First-principles data

S incorporated on the I sublattice in Na₃Cl₂I [#164] (+2.4% biaxial strain in the (0001) plane (indexed on the ordered cell), 1 in 4) was studied in DFT (PBE) (remark: doubtful), where its net μ_spin per cell equals 1 μ_B.
A film, in (001) orientation, of SnSc₂O₅ (slab thickness of about 10 Å, surface indexed in the ordered cell) was studied in DFT (PBEsol), where its electron affinity (EA) equals 2.07 eV.
Within HSE06@PBE, the (010) facet of ordered K₀.₆Na₀.₄Cl [#71] (film thickness 12.1 Å) is found to have a computed lowest direct bandgap of 6.249 eV.
Within DFT (PBE), the (010) facet of In₂Sc₂YN₅ [#71] (film thickness 9.3 Å) (remark: doubtful: it includes the strain energy of another functional's geometry) is found to have a surface formation energy of 0.88 J m⁻².
Neutral Li at an interstitial site in α-cristobalite-like CO₂ (24-atom host supercell, O-rich regime) was studied in DFT-LDA (remark: doubtful: it includes the strain energy of another functional's geometry), where its energy of formation equals 0.99 eV.
ZnAl2O4 [I41/amd] was studied in HSE06 hybrid DFT, where its computed largest energy gap near the Fermi level equals 5.679 eV and its computed energy of the lowest unoccupied state relative to the highest occupied state equals 5.679 eV.
Within MACE-MPA-0 (machine-learned potential), the (111) facet of antifluorite Rb₂Se [#225] (film thickness 18.4 Å) is found to have a surface formation energy of 0.12 J m⁻².
Within r2SCAN meta-GGA, Lu incorporated on the Zr sublattice (4-fold site) in Zr₃GeO₈ [#121] (substitution level 1/6) is found to have a unit cell dimension a of 5.064 Å, a unit-cell parameter c of 10.48 Å, an average nearest-neighbor distance at the 4-coordinate dopant site of 2.175 Å and a volume change per atom of 1.675 %.
Within r²SCAN+rVV10, the (110) facet of rock-salt RbH [#225] (film thickness 10.5 Å) is found to have an ionisation energy of 3.31 eV.
A freestanding sheet of TaTiS₂Te₂ [#12] (2-layer) was studied in r²SCAN+rVV10, where its electronic DOS in a window of about ±0.2 eV centered on the Fermi energy equals 0.539 states/eV per atom.
Within DFT (PBEsol), Si₄Ge₃C [#160] (biaxially strained by +3% in the (111) plane) is found to have a unit cell dimension a of 7.624 Å and a unit-cell parameter c of 8.983 Å.
Within DFT-LDA, a freestanding sheet of SnMnH₃ [#63] (2-layer) (remark: doubtful) is found to have a computed bandgap of 0.00 eV.
Within PBE+D3(BJ), Br substituting for Se (next to 3 Hf) in TaHfSe4 [P-6m2] (1 in 16) is found to have a ΔE_sub of -0.69 eV.
Within DFT-LDA, AlZnScO₄ [#160] is found to have a conduction-band effective mass of 0.71 m_e.
A neutral Zr-site vacancy in ZrBaO₃ [#140] (30-atom host supercell) was studied in DFT (PBEsol), where its maximum local spin moment equals 0.506 μ_B.
A (111) film of Co (about 8 Å thick, with Ru for the outermost Co) was studied in revPBE, where its computed bandgap equals 0.00 eV.